Sr2Zn2Sb2O (P63/mmc), (11-20) surface, ending in Sr2Zn2Sb2O over Sr2Zn2Sb2O, from the bulk band edges by DFT-HSE06 -> E_vac − E_CBM 2.74 eV